Simulation summary

w-AlN, Al vacancy defect neighboring a substitutional Y impurity at the Al site, charge -2, spin 1/2, about Cs symmetry, nucleus: Al with 5 N at 1.86 to 2.23 Å, 1.86 Å from the atom with the most spin; r2SCAN on HSE06 geometries (remark: the isotropic part lacks core polarization); isotropic hyperfine parameter a for ²⁷Al -32.1 MHz; axial part b of the aluminum-27 hyperfine interaction (A∥ = A_iso + 2b) 0.55 MHz
a 2-atom In cluster on β-Si3N4(10-10) with 4.5 NH2 and 4.5 NH per nm², unreacted with the surface; HSE06+D3(BJ)//r2SCAN+rVV10 (remark: the same calculation in r2SCAN+rVV10 missed its lab check; may include a change of the surface itself); energy difference between heaped or upright and flat-lying structures (former minus latter) 0.35 eV
polar orthorhombic Hf₀.₅Zr₀.₅O₂(001) thin film (space group Pca2_1) with silicon-terminated CoSi₂(001) top and bottom electrodes shorted together, 8 cation planes thick, ordered alloy, fluorite-type CoSi2 strained to fit the film, abrupt single-domain model, polarization counted from cubic fluorite, with 1 O added for each outermost cation at its top interface, polarized away from the top interface; TASK on r2SCAN+rVV10 geometries (remark: not checked against measurements; the electrode is strained by up to 5.1%); electric field across the film thickness (negative when opposing the polarisation) 0.8 MV/cm
the reaction H2* → 2 H* on Ru(10-15) precovered with 2.4 PhEt per nm², 1.69 nm² cell, PhEt: ethylbenzene; rev-vdW-DF2 (remark: this method missed its lab check on clean surfaces' barriers; getting through the layer probably has a higher barrier; no saddle, as the path falls straight to the products); maximum energy along the proposed path relative to the separately adsorbed products 1.41 eV; barrier along the proposed path, relative to the gas-phase reactant 0.08 eV
hexagonal Cd [P6₃/mmc], cleavage along the (0001) plane, fracture between adjacent planes of atoms initially 2.90 Å apart; PBEsol on rescaled r2SCAN geometries (remark: not checked against measurements); relaxed work of separation W_sep in the 1×1 surface cell (both surfaces combined) 0.677 J m⁻²; unrelaxed cleavage energy (total for both faces) 0.676 J m⁻²; maximum traction under rigid separation (estimated at the r2SCAN peak-traction opening) 4.17 GPa
a-SiO₂ with 4.1 surface OH sites per nm², band of the bend of OH bonded to Si (mixed with the Si-O stretch of OH bonded to Si; the 2nd highest in wavenumber of 3 such; one mode per cell) at the reacting site before the step O-H* + O-Hf(OH)3* → (O)2Hf(OH)2* + H2O (earlier: HfCl4 binds at O-H and loses Cl as HCl, then H2O replaces the grafted group's Cl with OH, releasing HCl (three times)), 1.5 nm² supercell; r2SCAN+rVV10 (remark: not checked against measurements; one small patch, and a learned potential made the glass); infrared intensity I⊥ (per cell, field perpendicular to the surface plane) 4.8 km/mol
cubic Al [Fm3̄m], copper atoms randomly occupying aluminum lattice sites, concentration of 12.0 per 100 host sites; r2SCAN on PBEsol geometries; rough proportion of the projected density of states (PDOS) at the Fermi energy due to aluminum 69 %; rough proportion of the projected density of states (PDOS) at the Fermi energy due to copper 31 %
GeS₂ glass, one NH3 molecule, site of lowest insertion energy in one supercell, nearest atom of the unperturbed glass 2.55 Å from its center, tightest contact N–Ge 2.00 Å; r2SCAN on r2SCAN+rVV10 geometries (remark: not checked against measurements; a learned potential made the glass); E(host + dissolved gas) − E(host) − E(free gas) -1.73 eV